[DFT (r2SCAN)] ordered Hf0.5Zr0.5O2 in #7, pair made of substitutional Sr on the Hf site and substitutional Y on the Hf site, polar orthorhombic phase, alternating Hf/Zr (001) layers, charge state -1 (remark: such values missed their lab check): initial-state O 1s binding-energy shift from the perfect crystal (one atom 1.5 Å from the defect's centre) = 2.77 eV, initial-state O 1s binding-energy shift from the perfect crystal (one atom 1.9 Å from the defect's centre) = -0.21 eV, initial-state O 1s binding-energy shift from the perfect crystal (one atom 2.2 Å from the defect's centre) = -0.33 eV, initial-state O 1s binding-energy shift from the perfect crystal (one atom 2.7 Å from the defect's centre) = 2.65 eV, initial-state O 1s binding-energy shift from the perfect crystal (one atom 2.8 Å from the defect's centre) = -0.58 eV, initial-state O 1s binding-energy shift from the perfect crystal (one atom 2.9 Å from the defect's centre) = -0.46 eV
[DFT (r2SCAN)] rhombohedral lanthanum aluminium oxide, pair made of substitutional F on the O site and substitutional N on the O site, charge state 0 (remark: such values missed their lab check): initial-state O 1s binding-energy shift from the perfect crystal (one atom 4.9 Å from the defect's centre) = 0.18 eV
[DFT (r2SCAN)] baddeleyite (zirconium(IV) oxide), pair made of substitutional La on the Zr site and substitutional Nb on the Zr site, charge state 0 (remark: such values missed their lab check): initial-state O 1s binding-energy shift from the perfect crystal (one atom 4.2 Å from the defect's centre) = -0.22 eV, initial-state O 1s binding-energy shift from the perfect crystal (one atom 4.3 Å from the defect's centre) = -0.12 eV
[DFT (r2SCAN)] monoclinic HfO2 in P21/c, Ba on Hf's site next to N on O's site, charge -1, on the O site with 3 Hf at 2.04 to 2.14 Å (remark: such values missed their lab check): initial-state O 1s binding-energy shift from the perfect crystal (one atom 2.9 Å from the defect's centre, the highest in value of 4 sorts there) = 0.28 eV, initial-state O 1s binding-energy shift from the perfect crystal (one atom 3.2 Å from the defect's centre) = -0.53 eV, initial-state O 1s binding-energy shift from the perfect crystal (one atom 3.3 Å from the defect's centre) = -0.58 eV, initial-state O 1s binding-energy shift from the perfect crystal (one atom 3.4 Å from the defect's centre) = -0.24 eV, initial-state O 1s binding-energy shift from the perfect crystal (one atom 4.0 Å from the defect's centre, the lower in value of 2 sorts there) = -0.73 eV, initial-state O 1s binding-energy shift from the perfect crystal (one atom 4.0 Å from the defect's centre, the higher in value of 2 sorts there) = -0.67 eV
[DFT (r2SCAN)] cubic Y2O3 in Ia-3, Al on Y's site next to interstitial O, charge +2, on the Y site with 6 O at 2.25 to 2.33 Å (remark: such values missed their lab check): initial-state O 1s binding-energy shift from the perfect crystal (one atom 1.0 Å from the defect's centre) = 6.76 eV, initial-state O 1s binding-energy shift from the perfect crystal (mean over 2 atoms 2.0 Å from the defect's centre) = 3.68 eV, initial-state O 1s binding-energy shift from the perfect crystal (one atom 2.1 Å from the defect's centre) = 0.43 eV, initial-state O 1s binding-energy shift from the perfect crystal (one atom 2.3 Å from the defect's centre, the lower in value of 2 sorts there) = 0.52 eV, initial-state O 1s binding-energy shift from the perfect crystal (mean over 2 atoms 2.3 Å from the defect's centre, the higher in value of 2 sorts there) = 0.91 eV, initial-state O 1s binding-energy shift from the perfect crystal (one atom 4.2 Å from the defect's centre) = 0.49 eV
[DFT (r2SCAN)] α-aluminum(III) oxide, pair made of substitutional La on the Al site and substitutional Si on the Al site, charge state -1 (remark: such values missed their lab check): initial-state O 1s binding-energy shift from the perfect crystal (one atom 2.9 Å from the defect's centre) = -1.77 eV, initial-state O 1s binding-energy shift from the perfect crystal (one atom 3.2 Å from the defect's centre) = -0.75 eV, initial-state O 1s binding-energy shift from the perfect crystal (one atom 3.3 Å from the defect's centre) = -0.82 eV, initial-state O 1s binding-energy shift from the perfect crystal (one atom 3.6 Å from the defect's centre) = -0.75 eV, initial-state O 1s binding-energy shift from the perfect crystal (one atom 4.0 Å from the defect's centre) = -0.81 eV, initial-state O 1s binding-energy shift from the perfect crystal (one atom 4.1 Å from the defect's centre) = -0.77 eV
[DFT (r2SCAN)] hafnium(IV) silicate in #141, pair made of substitutional Ti on the Hf site and a H interstitial, charge state +1 (remark: such values missed their lab check): initial-state O 1s binding-energy shift from the perfect crystal (one atom 1.3 Å from the defect's centre) = 2.22 eV, initial-state O 1s binding-energy shift from the perfect crystal (one atom 1.8 Å from the defect's centre) = 0.49 eV, initial-state O 1s binding-energy shift from the perfect crystal (one atom 1.9 Å from the defect's centre) = 0.34 eV, initial-state O 1s binding-energy shift from the perfect crystal (one atom 2.2 Å from the defect's centre) = 0.26 eV, initial-state O 1s binding-energy shift from the perfect crystal (one atom 2.5 Å from the defect's centre) = 0.44 eV, initial-state O 1s binding-energy shift from the perfect crystal (one atom 2.8 Å from the defect's centre) = 0.58 eV